Simulation summary

Calculations on a zinc-blende SiGe(110) slab (H-terminated 3.9 Å slab) with DFT (r2SCAN) yield an ionisation energy of 5.15 eV.

Calculations on a delafossite PdCoO$_2$(11-20) slab [R-3m] (7.0 Å thin film) with DFT (r2SCAN) yield a DOS within ~0.2 eV of E$_F$ of 0.314 states/eV per atom.

Calculations on iodine replacing sulfur (IS) (site 2 of 2) in trigonal Mo$_2$SSe$_3$ [P3m1] (1 out of 6) with SevenNet-l3i5+D3(BJ) (machine-learned potential) yield a substitution energy E$_{sub}$ of 1.02 eV.

With DFT-PBEsol, we obtain for phosphorus replacing carbon (PC) in Zr$_2$CS MAX phase [P6$_3$/mmc] (1 out of 8) a DOS within ~0.4 eV of E$_F$ of 0.272 states/eV per atom.

Calculations on arsenic replacing sulfur (AsS) (site 2 of 4) in trigonal niobium molybdenum sulfide NbMoS$_4$ [P-3m1] (12.5% As-doped) with GFN1-xTB (tight binding) (remark: doubtful: it relaxed to a cell whose proportions differ from the given one's by over 8%) yield a DOS within ~0.4 eV of E$_F$ of 0.650 states/eV per atom.

With PET-OMat-S (machine-learned potential), we obtain for As substituting for Ge (site 2 of 3) in SnGe [P3m1] (1 in 12) a substitution energy E$_{sub}$ of 0.10 eV.

Calculations on a rock-salt NbC(001) slab [Fm-3m] (17.7 Å thin film) with DFT-PBE yield a DOS within ~0.2 eV of E$_F$ of 0.374 states/eV per atom.

With DFT-PBE, we obtain for a rutile GeO$_2$(100) slab (11.1 Å thin film) (remark: doubtful: it includes the strain energy of another functional's geometry) a specific surface energy of 0.86 J m⁻².

Calculations on orthorhombic intermetallic Pd$_5$Al$_3$ [Pbam] with RPBE yield a DOS within ~0.4 eV of E$_F$ of 0.324 states/eV per atom.

Calculations on MoO$_3$-II with vdW-DF-C09 yield a harmonic mean of the directional hole effective masses of 1.691 m0.

Calculations on an orthorhombic tantalum niobium nitride TaNbN$_2$(010) slab [Imm2] (8.6 Å thin film) with DFT-PBEsol (remark: doubtful: it includes the strain energy of another functional's geometry) yield a specific surface energy of 3.55 J m⁻².

With PBE+D3, we obtain for a neutral O vacancy (next to 2 Ga, 1 In and 1 Zn) in InGaZnO4 [Imma] (28-atom cell, from the pure elements) (remark: doubtful: it includes the strain energy of another functional's geometry) an E$_f$ of 4.32 eV.